At the vdW-DF2 level, MnCo8 (I4/mmm) shows a magnetization M of 1.70 μB/atom.

According to PBEsol, orthorhombic CoMn₃ (#71) has a magnetization M of 1.27 μB/atom.

According to HISS, α-nickel molybdate has a magnetization M of 0.33 μB/atom.

At the TASK level, NaInMoF6 (P312) shows a magnetization M of 0.22 μB/atom.

According to SOGGA, tetragonal Ni₃CoRu₆ (#99) (constrained to the Fe₆CoNi₃ lattice) has a magnetization M of 0.00 μB/atom.

At the PBEsol+SOC level, tetragonal Co₂NiTi (#123) shows a magnetization M of 0.41 μB/atom.

At the r2SCAN level, rhombohedral CrCsTe₂ (#160) (under biaxial strain of +1% in the (0001) plane, other dimensions fixed) shows a magnetization M of 0.75 μB/atom.

According to PBEsol, Cr3Ge (Fm-3m) (+1% biaxial strain in the (111) plane) has a magnetization M of 0.47 μB/atom.

According to HSE06, Sc6MnGeN (F-43m) has a magnetization M of 0.23 μB/atom.

According to PBEsol, tetragonal Zn₂Cu₄MnMg (#123) (ε_biax = +3% in the (100) plane) has a magnetization M of 0.00 μB/atom.

At the r2SCAN level, cubic TlPtMnTi (#216) (remark: doubtful) shows a magnetization M of 0.72 μB/atom.

At the HSE06 level, trigonal Ni₂Co₉Fe (#156) shows a magnetization M of 1.88 μB/atom.

According to r2SCAN, orthorhombic Fe₂HfO (#65) (parallel magnetic moments) has a magnetization M of 1.41 μB/atom.

According to PBEsol+U, orthorhombic CrZrSb (#62) (under uniaxial strain of +0.8% in the [010] direction) has a magnetization M of 0.00 μB/atom.

At the HISS level, NpAlGa (P6/mmm) (+3.6% biaxial strain in the (0001) plane) (remark: doubtful: the cells may be in different spin or electronic states, so their differences needn't come from the stated change) shows a magnetization M of 1.43 μB/atom.

At the MGGAC level, tetragonal NiPt₃MnFe (#99) (at a pressure of 2 GPa) (remark: not the ground state) shows a magnetization M of 1.58 μB/atom.